Task: estimate the r2SCAN meta-GGA result for YRuIn (P21/m).
Answer: mean Bader effective charge QB of Y 1.60 e, mean Bader effective charge QB of Ru -1.52 e and mean Bader effective charge QB of In -0.09 e

Task: estimate the r2SCAN+rVV10 result for GeICl (Pnma, orthorhombic).
Answer: mean Bader effective charge QB of Ge 0.96 e, mean Bader effective charge QB of I -0.35 e and mean Bader effective charge QB of Cl -0.61 e

Q: What does r2SCAN meta-GGA give for EuBeH4 (Pnma, orthorhombic)?
A: The mean Bader effective charge QB of Eu is 1.52 e, the mean Bader effective charge QB of Be is 1.62 e and the mean Bader effective charge QB of H is -0.78 e.

Task: estimate the r2SCAN meta-GGA result for half-Heusler NbCoSb.
Answer: mean Bader effective charge QB of Nb 1.09 e, mean Bader effective charge QB of Co -0.70 e and mean Bader effective charge QB of Sb -0.39 e

Q: What does r2SCAN+rVV10 give for Na3Pb2PaSe6 (C2/m, monoclinic)?
A: The mean Bader effective charge QB of Na is 0.86 e, the mean Bader effective charge QB of Pb is 0.96 e, the mean Bader effective charge QB of Pa is 2.17 e and the mean Bader effective charge QB of Se is -1.11 e.

Q: What does r2SCAN meta-GGA give for LaYB12 (Fm-3m, cubic)?
A: The mean Bader effective charge QB of La is 1.76 e, the mean Bader effective charge QB of Y is 1.93 e and the mean Bader effective charge QB of B is -0.31 e.

Task: estimate the r2SCAN+rVV10 result for (C6H8N2)(C6Br2F4) (P-1, triclinic).
Answer: mean Bader effective charge QB of C 0.39 e, mean Bader effective charge QB of H 0.06 e, mean Bader effective charge QB of N -1.29 e, mean Bader effective charge QB of Br 0.07 e and mean Bader effective charge QB of F -0.68 e

Task: estimate the r2SCAN meta-GGA result for PbVO2(SeO3)F (Pbca, orthorhombic).
Answer: mean Bader effective charge QB of Pb 1.59 e, mean Bader effective charge QB of V 2.30 e, mean Bader effective charge QB of Se 2.11 e, mean Bader effective charge QB of O -1.05 e and mean Bader effective charge QB of F -0.77 e

Q: What does r2SCAN meta-GGA give for ε-CoSi?
A: The mean Bader effective charge QB of Co is -0.50 e and the mean Bader effective charge QB of Si is 0.50 e.

Q: What does r2SCAN meta-GGA give for PuSF (P4/nmm, tetragonal)?
A: The mean Bader effective charge QB of Pu is 2.02 e, the mean Bader effective charge QB of S is -1.20 e and the mean Bader effective charge QB of F is -0.82 e.

Q: What does r2SCAN meta-GGA give for Ruddlesden-Popper Sr2TiO4 (I4/mmm)?
A: The mean Bader effective charge QB of Sr is 1.59 e, the mean Bader effective charge QB of Ti is 2.32 e and the mean Bader effective charge QB of O is -1.38 e.

Task: estimate the r2SCAN+rVV10 result for NaGdTe4 (P4/nbm, tetragonal).
Answer: mean Bader effective charge QB of Na 0.86 e, mean Bader effective charge QB of Gd 1.70 e and mean Bader effective charge QB of Te -0.64 e

Task: estimate the r2SCAN meta-GGA result for SnSi2O6 (C2/c, monoclinic).
Answer: mean Bader effective charge QB of Sn 2.67 e, mean Bader effective charge QB of Si 3.35 e and mean Bader effective charge QB of O -1.56 e

Q: What does r2SCAN meta-GGA give for Sc3GaB4 (Pmmm, orthorhombic)?
A: The mean Bader effective charge QB of Sc is 1.53 e, the mean Bader effective charge QB of Ga is -0.91 e and the mean Bader effective charge QB of B is -0.92 e.

Task: estimate the r2SCAN meta-GGA result for Mo2CoRh5 (Amm2, orthorhombic).
Answer: mean Bader effective charge QB of Mo 0.97 e, mean Bader effective charge QB of Co 0.16 e and mean Bader effective charge QB of Rh -0.42 e

Q: What does r2SCAN+U give for Rb2MnCl2F4 (I4/mmm, tetragonal)?
A: The mean Bader effective charge QB of Rb is 0.91 e, the mean Bader effective charge QB of Mn is 2.06 e, the mean Bader effective charge QB of Cl is -0.55 e and the mean Bader effective charge QB of F is -0.69 e.

Q: What does r2SCAN meta-GGA give for YNi4Rh2 (I4/mmm)?
A: The mean Bader effective charge QB of Y is 1.71 e, the mean Bader effective charge QB of Ni is -0.19 e and the mean Bader effective charge QB of Rh is -0.47 e.

Q: What does r2SCAN meta-GGA give for LaGdCu2O2Se2 (P4mm, tetragonal)?
A: The mean Bader effective charge QB of La is 2.02 e, the mean Bader effective charge QB of Gd is 2.07 e, the mean Bader effective charge QB of Cu is 0.35 e, the mean Bader effective charge QB of O is -1.35 e and the mean Bader effective charge QB of Se is -1.05 e.

Q: What does r2SCAN+U give for Ag2ZnCoF6 (P21/c, monoclinic)?
A: The mean Bader effective charge QB of Ag is 0.80 e, the mean Bader effective charge QB of Zn is 1.52 e, the mean Bader effective charge QB of Co is 1.55 e and the mean Bader effective charge QB of F is -0.78 e.

Q: What does r2SCAN meta-GGA give for Sc5Hf3 (Pmm2)?
A: The mean Bader effective charge QB of Sc is 0.61 e and the mean Bader effective charge QB of Hf is -0.84 e.

Task: estimate the r2SCAN meta-GGA result for Fe2Ni5Pt5 (C2/m, monoclinic).
Answer: mean Bader effective charge QB of Fe 0.78 e, mean Bader effective charge QB of Ni 0.27 e and mean Bader effective charge QB of Pt -0.58 e

Q: What does r2SCAN meta-GGA give for Mg10Ag3Ga3 (P-62m, hexagonal)?
A: The mean Bader effective charge QB of Mg is 1.47 e, the mean Bader effective charge QB of Ag is -2.46 e and the mean Bader effective charge QB of Ga is -2.44 e.

Task: estimate the r2SCAN+rVV10 result for NbOICl2 (C2, monoclinic).
Answer: mean Bader effective charge QB of Nb 2.46 e, mean Bader effective charge QB of O -1.08 e, mean Bader effective charge QB of I -0.28 e and mean Bader effective charge QB of Cl -0.55 e

Q: What does r2SCAN+U give for SrYMn2O6 (Pmn21, orthorhombic)?
A: The mean Bader effective charge QB of Sr is 1.61 e, the mean Bader effective charge QB of Y is 2.25 e, the mean Bader effective charge QB of Mn is 1.90 e and the mean Bader effective charge QB of O is -1.28 e.